First-principles data

NbSi2 (niobium disilicide) (space group P6222), C40 phase, pure shear stress on the (11-20) plane in the [0001] direction by DFT (r2SCAN) → strain energy (at 1.4% shear strain) 1.3 meV/atom, strain energy (at 3.5% shear strain) 8.1 meV/atom, strain energy (at 7% shear strain) 32.1 meV/atom, strain energy (at 10.5% shear strain) 71.4 meV/atom, strain energy (at 14% shear strain) 124.7 meV/atom, strain energy (at 17.5% shear strain) 189.7 meV/atom
BN (boron nitride) (space group P63mc), B4 structure, tensile axis ∥ [0001], uniaxial stress state by DFT (r2SCAN) → strain energy (at 1% tensile strain) 1.8 meV/atom, strain energy (at 2.5% tensile strain) 11.2 meV/atom, strain energy (at 5% tensile strain) 41.5 meV/atom, strain energy (at 7.5% tensile strain) 85.0 meV/atom, strain energy (at 8.8% tensile strain) 109.4 meV/atom, strain energy (at 10% tensile strain) 133.8 meV/atom
GeTe (germanium monotelluride) (space group R3m), polar rhombohedral, shear system (10-11)[-12-10], other five stress components relaxed by DFT (r2SCAN) → strain energy (at 1.4% shear strain) 0.7 meV/atom, strain energy (at 2.4% shear strain) 2.0 meV/atom, strain energy (at 3% shear strain) 3.0 meV/atom, strain energy (at 3.5% shear strain) 4.2 meV/atom, strain energy (at 4.4% shear strain) 6.4 meV/atom, strain energy (at 5.2% shear strain) 9.3 meV/atom
IrO2 (iridium dioxide) (space group P42/mnm), rutile-type, [010] shear of (001) planes, otherwise stress-free by DFT (r2SCAN) (remark: run without spin, though a magnetic state lies lower at the highest stress) → strain energy (at 21% shear strain) 179.9 meV/atom, strain energy (at 24.5% shear strain) 246.8 meV/atom, strain energy (at 28% shear strain) 324.8 meV/atom, strain energy (at 31.5% shear strain) 412.7 meV/atom, strain energy (at 35% shear strain) 510.5 meV/atom, strain energy (at 35.9% shear strain) 536.8 meV/atom
Cu (copper) (space group Fm-3m), ordered alloy with manganese at a site fraction x = 1/16 on the copper sublattice, Cu15Mn (neutral, Im-3m), loaded in tension along [110] with the transverse and shear stresses relaxed by DFT (r2SCAN) → strain energy (at 1% tensile strain) 0.5 meV/atom, strain energy (at 2.5% tensile strain) 2.9 meV/atom, strain energy (at 5% tensile strain) 9.8 meV/atom, strain energy (at 6.2% tensile strain) 13.9 meV/atom, strain energy (at 6.9% tensile strain) 16.1 meV/atom, strain energy (at 7.5% tensile strain) 18.2 meV/atom
TaC (tantalum monocarbide) (space group Fm-3m), tensile loading in the [110] direction, uniaxial stress state by DFT (r2SCAN) (remark: past the first instability in r2SCAN) → strain energy (at 40% tensile strain) 1211.0 meV/atom, strain energy (at 42.5% tensile strain) 1304.8 meV/atom, strain energy (at 45% tensile strain) 1396.6 meV/atom
AlP (aluminium phosphide) (space group F-43m), under (111)[-1-12] shear, all other stress components relaxed by DFT (r2SCAN) (remark: past the first instability in r2SCAN) → strain energy (at 28% shear strain) 256.6 meV/atom, strain energy (at 31.5% shear strain) 325.1 meV/atom, strain energy (at 32.9% shear strain) 353.6 meV/atom, strain energy (at 35% shear strain) 395.6 meV/atom, strain energy (at 38.5% shear strain) 460.9 meV/atom
GaN (gallium(III) nitride) (space group P63mc), ordered alloy with germanium at a site fraction x = 1/8 on the gallium sublattice, wurtzite, charge-neutral Ga7GeN8 supercell, space group P3m1, uniaxial tension along [0001], other stress components relaxed by DFT (r2SCAN) (remark: run without spin, though a magnetic state lies lower at the highest stress) → strain energy (at 1% tensile strain) 1.0 meV/atom, strain energy (at 2.5% tensile strain) 6.3 meV/atom, strain energy (at 5% tensile strain) 25.0 meV/atom, strain energy (at 7.5% tensile strain) 54.7 meV/atom, strain energy (at 10% tensile strain) 93.5 meV/atom, strain energy (at 11.2% tensile strain) 115.4 meV/atom
Ge (space group Fd-3m), ordered alloy with Sn on 1 of 16 Ge sites, neutral Ge15Sn cell of symmetry F-43m, in shear on (111) along [11-2], other stresses relaxed by DFT (r2SCAN) → strain energy (at 1.4% shear strain) 0.6 meV/atom, strain energy (at 3.5% shear strain) 3.8 meV/atom, strain energy (at 7% shear strain) 14.7 meV/atom, strain energy (at 10.5% shear strain) 31.6 meV/atom, strain energy (at 14% shear strain) 53.3 meV/atom, strain energy (at 17.5% shear strain) 78.9 meV/atom
TiAl (titanium aluminide) (space group P4/mmm), L1_0 structure, uniaxial strain normal to (100), lateral lattice fixed by DFT (r2SCAN) (remark: run without spin, though a magnetic state lies lower at the highest stress; past the first instability in r2SCAN) → strain energy (at 21% tensile strain) 314.2 meV/atom, strain energy (at 24% tensile strain) 388.1 meV/atom, strain energy (at 27% tensile strain) 463.1 meV/atom, strain energy (at 30% tensile strain) 537.9 meV/atom, strain energy (at 33% tensile strain) 611.4 meV/atom
ZrN (zirconium mononitride) (space group Fm-3m), compression ∥ [111], all other σij = 0 by DFT (r2SCAN) → strain energy (at 0.8% compressive strain) 0.8 meV/atom, strain energy (at 2% compressive strain) 5.0 meV/atom, strain energy (at 4% compressive strain) 20.2 meV/atom, strain energy (at 6% compressive strain) 46.7 meV/atom, strain energy (at 8% compressive strain) 85.0 meV/atom, strain energy (at 10% compressive strain) 135.1 meV/atom
InP (space group F-43m), ordered alloy with Si on 1 of 8 P sites, neutral In8P7Si cell of symmetry F-43m, in shear on (111) along [11-2], other stresses relaxed by DFT (r2SCAN) → strain energy (at 42% shear strain) 208.0 meV/atom
Ru (space group P63/mmc), ordered alloy with Co on 1 of 16 Ru sites, neutral Ru15Co cell of symmetry P-6m2, in tension along [0001], other stresses relaxed by DFT (r2SCAN) → strain energy (at 10% tensile strain) 181.7 meV/atom, strain energy (at 12.5% tensile strain) 251.2 meV/atom
Pd2Si (space group P-62m), Fe2P-type structure, in tension along [10-10], other stresses relaxed by DFT (r2SCAN) (remark: past the first instability in r2SCAN) → strain energy (at 35% tensile strain) 254.4 meV/atom, strain energy (at 37.5% tensile strain) 277.1 meV/atom, strain energy (at 40% tensile strain) 300.3 meV/atom, strain energy (at 42.5% tensile strain) 324.0 meV/atom, strain energy (at 45% tensile strain) 348.4 meV/atom, strain energy (at 47.5% tensile strain) 373.5 meV/atom
Rh2Si (space group Pnma), Co2Si-type, b < a < c, (010)[100] shear, all other stress components relaxed by DFT (r2SCAN) → strain energy (at 15.8% shear strain) 113.7 meV/atom, strain energy (at 17.5% shear strain) 131.6 meV/atom
Ag (elemental silver) (space group Fm-3m), tensile loading in the [100] direction, uniaxial stress state by DFT (r2SCAN) (remark: past the first instability in r2SCAN) → strain energy (at 12.5% tensile strain) 43.9 meV/atom, strain energy (at 15% tensile strain) 63.3 meV/atom, strain energy (at 17.5% tensile strain) 85.7 meV/atom, strain energy (at 20% tensile strain) 110.7 meV/atom, strain energy (at 22.5% tensile strain) 138.0 meV/atom, strain energy (at 25% tensile strain) 167.3 meV/atom
TiAl3 (titanium trialuminide) (space group I4/mmm), D0₂₂-type, tensile strain along [001] with all other stress components relaxed by DFT (r2SCAN) (remark: past the first instability in r2SCAN) → strain energy (at 22.5% tensile strain) 373.7 meV/atom, strain energy (at 25% tensile strain) 438.4 meV/atom, strain energy (at 27.5% tensile strain) 503.7 meV/atom, strain energy (at 30% tensile strain) 568.9 meV/atom, strain energy (at 32.5% tensile strain) 633.1 meV/atom
ZnO (zinc(II) oxide) (space group P63mc), B4 structure, uniaxial strain εzz with z ⊥ (11-20), εxx = εyy = 0 by DFT (r2SCAN) → strain energy (at 18% tensile strain) 208.3 meV/atom
NiAl (space group Pm-3m), in tension along [221], other stresses relaxed by DFT (r2SCAN) (remark: past the first instability in r2SCAN) → strain energy (at 25% tensile strain) 323.0 meV/atom
HfS2 (hafnium disulphide) (space group P-3m1), 1T polytype, shearing of (0001) planes in the [2-1-10] direction, other stresses allowed to relax by r2SCAN+rVV10 (remark: the indices depend on the axes' setting, which may be turned 180° about c from the usual one) → strain energy (at 1.4% shear strain) 0.1 meV/atom, strain energy (at 3.5% shear strain) 0.8 meV/atom, strain energy (at 5.2% shear strain) 1.8 meV/atom, strain energy (at 6.1% shear strain) 2.3 meV/atom, strain energy (at 7% shear strain) 2.9 meV/atom, strain energy (at 8.4% shear strain) 4.0 meV/atom
LiTaO3 (lithium tantalate) (space group R3c), structure type LiNbO3, tensile axis ∥ [10-11], other σij = 0 by DFT (r2SCAN) (remark: past the first instability in r2SCAN) → strain energy (at 10% tensile strain) 58.5 meV/atom
WS2 (tungsten disulphide) (space group P63/mmc), 2H polytype, pure shear stress on the (10-10) plane in the [-12-10] direction by r2SCAN+rVV10 → strain energy (at 1.4% shear strain) 1.1 meV/atom, strain energy (at 3.5% shear strain) 6.8 meV/atom, strain energy (at 7% shear strain) 26.6 meV/atom, strain energy (at 10.5% shear strain) 58.3 meV/atom
Co (space group Fm-3m), in tension along [100], other stresses relaxed by DFT-PBEsol (remark: past the first instability in PBEsol) → strain energy (at 15% tensile strain) 135.4 meV/atom, strain energy (at 17.5% tensile strain) 181.5 meV/atom, strain energy (at 20% tensile strain) 231.9 meV/atom, strain energy (at 22.5% tensile strain) 285.8 meV/atom, strain energy (at 25% tensile strain) 342.4 meV/atom, strain energy (at 27.5% tensile strain) 400.0 meV/atom
CuI (copper iodide) (space group F-43m), under (111)[-1-12] shear, all other stress components relaxed by DFT (r2SCAN) → strain energy (at 21% shear strain) 51.0 meV/atom, strain energy (at 24.5% shear strain) 70.8 meV/atom, strain energy (at 28% shear strain) 93.5 meV/atom, strain energy (at 29.8% shear strain) 105.7 meV/atom, strain energy (at 31.5% shear strain) 118.1 meV/atom
SiC (silicon carbide) (space group P63mc), 6H polytype, pure shear stress on the (0001) plane in the [2-1-10] direction by DFT (r2SCAN) → strain energy (at 1.4% shear strain) 1.1 meV/atom, strain energy (at 3.5% shear strain) 6.9 meV/atom, strain energy (at 7% shear strain) 27.4 meV/atom, strain energy (at 10.5% shear strain) 61.0 meV/atom, strain energy (at 14% shear strain) 106.5 meV/atom, strain energy (at 17.5% shear strain) 162.6 meV/atom
Mo (molybdenum) (space group Im-3m), ordered alloy with aluminum at a site fraction x = 1/16 on the molybdenum sublattice, Mo15Al (Pm-3m), neutral cell, [100] uniaxial tension with lateral and shear stresses relaxed by DFT (r2SCAN) → strain energy (at 1% tensile strain) 1.7 meV/atom, strain energy (at 2.5% tensile strain) 10.4 meV/atom, strain energy (at 5% tensile strain) 39.1 meV/atom, strain energy (at 7.5% tensile strain) 82.2 meV/atom, strain energy (at 10% tensile strain) 136.1 meV/atom, strain energy (at 12.5% tensile strain) 196.2 meV/atom